Computed values

initially bare Cu(111), after adsorbing 9.1 O per nm², removal of one surface atom as Cu(g), 0.66 nm² cell by rev-vdW-DF2//r2SCAN+rVV10 (remark: not checked against measurements; a rebuilt layer, which a real surface needn't reach; an upper bound) -> energy of removal at the most favourable site found, using surface ligands where any are needed 3.74 eV
the reaction Mo(CO)* → Mo* + CO* on Mo(321) by rev-vdW-DF2 -> Mo–C distance in the transition state, breaking bond 2.79 angstrom, modulus of the imaginary harmonic frequency of the transition structure on a rigid slab 56 cm^-1, net Bader charge of the adsorbate at the transition state -0.55 e, zero-point energy contribution to the forward activation barrier 0.02 eV
non-crystalline Ga-Zn oxide of metal composition Ga:Zn = 1:5, O atom (bonded to 2 Ga and 1 Zn; 2.53 Å from the defect) at an O vacancy holding two H (charge +2; as one H on metal and a hydroxyl; the missing O was bonded to 2 Ga and 1 Zn; nearest metals Ga at 1.4 Å, Zn at 1.9 Å, Ga at 2.3 Å, Zn at 3.6 Å and Zn at 3.6 Å) by LAK on r2SCAN geometries (remark: such values missed their lab check; a learned potential made the glass; includes a lasting rearrangement of the glass) -> ¹⁷O quadrupolar coupling constant C_Q 5.10 MHz
NiCl2(10-14) facet, reaction Ni* + en(g) → Ni(en)* (en = ethylenediamine) at a top Ni atom (originally bonded to 5 Cl), 1.44 nm² cell by RPBE//r2SCAN+rVV10 (remark: not checked against measurements) -> ligand uptake energy (negative = exothermic) -0.98 eV
cubic titanium(III) nitride (TiN) (space group Fm-3m, #225), freestanding [111]-oriented nanowire, 0.48 nm in diameter,, 14 atoms per repeat, as Ti7N7 by DFT-r2SCAN (remark: not checked against measurements; magnetic here, unlike the bulk, perhaps spuriously) -> per-atom excess energy E_exc vs. bulk (0 K) 1.493 eV/atom, effective surface energy γ_eff at 0 K (excess energy per nominal area) 3.03 J m⁻²
clean GaN(0001) 2x2, Ga adatom model, reaction SiH4(g) → SiH3* + H* (dissociative adsorption; SiH3 goes to the Ga adatom and H to the Ga rest atom) at an adatom and the nearest rest atom (bare Ga and bare Ga), 1.05 nm² cell by rev-vdW-DF2//r2SCAN+rVV10 (remark: r2SCAN+rVV10 missed its lab check on barriers; other bonds change too; the product isn't quite the equation's) -> activation energy for the back reaction 1.06 eV
beta-trisilicon tetranitride (space group P6_3/m, #176), As_i, charge +2, 1 unpaired electron by DFT-r2SCAN -> shortest As–N distance around As (×6) 2.47 angstrom
AlCl3/Si(111):CH3, with each top-layer Si bonded to a single CH3, coverage 0.87 per nm², intact by CCSD(T)-corrected RPA+rSE//r2SCAN+rVV10 (remark: not checked against measurements; counts from the monomer, though the vapour can be largely dimers) -> adsorbate binding energy Eb (more negative = stronger binding) -0.51 eV
polar orthorhombic HfO2 with Ti substituting for 3.12% of the cations, stress-free, one quasi-random Hf31TiO64 cell, uniform polarization reversal through the tetragonal structure by HSE06 on r2SCAN+rVV10 geometries -> calculated band gap (at the transition state) 5.1 eV
amorphous InGaZnO4 of low density (5.53 g/cm³), O atom (bonded to 2 In, 1 Ga and 1 Zn; 3.93 Å from the defect) at an O vacancy holding one H (charge -1; as H on metal; the missing O was bonded to 2 In and 1 Zn; nearest metals Zn at 1.7 Å, In at 1.7 Å, In at 2.3 Å, Zn at 3.2 Å and In at 3.3 Å) by LAK on r2SCAN geometries (remark: such values missed their lab check; a learned potential made the glass; metals trap two of the electrons, and in HSE06 such forms are almost never as stable as charge +1) -> ¹⁷O quadrupolar coupling constant C_Q 1.33 MHz
amorphous Al2O3 with 7.2 OH per nm², reaction O-H* + MoO2Cl2 → O-MoO2Cl* + HCl at a full inhibitor layer of trichloro(propyl)silane (bound by Si(nPr)Cl3 + H* → SiC3H7Cl2* + HCl; 2.7 per nm²), less one molecule per cell,, 1.11 nm² cell by r2SCAN+rVV10 (remark: not checked against measurements; a higher saddle may lie on the way; one patch of a glass that a learned potential made; the slab has a lower form) -> ETS relative to the separated reactants -0.37 eV, activation energy Ea referenced to the adsorbed state 0.76 eV
Mg-doped rocksalt ZnO with 58.3% of the cation sites substituted, stress-free, one quasi-random Mg28Zn20O48 cell by HSE06 on r2SCAN+rVV10 geometries (remark: not checked against measurements) -> ΔEv relative to wurtzite (anion alignment) 0.51 eV, CBM relative to wurtzite CBM (aligned at the anions) 0.93 eV
organosilicate glass (SiCOH) with CH2 as a quarter of its bridges (modelled as Si32C16O48H32), reaction Si-C + H2O → Si-OH + H-C of one molecule with one Si-C bond, at one 1.86 Å bond picked as typical, with the attacked Si bonded to 3 O and 1 C, and the leaving C to 2 H and 2 Si at angles of 106°, 109° and 117° to the bond by transition-state theory on r2SCAN+rVV10 (remark: not checked against measurements; the glass is a bond-switching model; may be several orders of magnitude too high; no tunnelling or back reaction) -> log10 of the rate constant in s⁻¹ from the pre-reaction complex at 25 °C -25.1, log10 of the number of reactions per bond per second at 25 °C when equilibrated with the gas at 1 bar -26.0
bare CoSi2(111), ending in a Si-Co-Si trilayer, F atom (bonded to Si of the surface; one of 3 alike) of reacted SF4 (split into FS (on Co and Si) and 3 × F (on Si)), coverage 0.91 per nm² by r2SCAN on r2SCAN+rVV10 geometries (remark: other products may be lower) -> ground-state q_Bader(F) -0.86 e, F Bader charge (core-hole state, incl. hole charge) -0.08 e, core-hole-induced increase in the adsorbate's Bader electron count (overestimates CT) 0.31
gaseous GaHFCl, name: chlorofluorohydridogallium by ωB97M-V without VV10//ωB97X-D3(BJ) -> permanent dipole moment 2.24 D
adsorbate-free W(110) against non-crystalline Si3N4 with 4.3 NH2 and 4.3 NH per square nanometre, initial uptake of Hf(NO3)4 after the inhibitor bis(dimethylamino)dimethylsilane (100 Pa; a layer with a one-molecule gap in each cell wherever it stays), precursor at 10 Pa by transition-state theory on r2SCAN+rVV10 (no better than guessing on published processes) (remark: this method missed its lab check on sticking probabilities; first steps on ideal surfaces, not a film's selectivity; one patch of a glass that a learned potential made; the slab has a lower form; this approach missed its lab check on selectivity; uptake on Si3N4 may be too high; uptake on W(110) may be too high) -> decadic logarithm of the uptake rate ratio r(W(110))/r(Si3N4) at 150 °C 0.0, decadic logarithm of the uptake rate ratio r(W(110))/r(Si3N4) at 250 °C 0.7, decadic logarithm of the uptake rate ratio r(W(110))/r(Si3N4) at 350 °C 1.7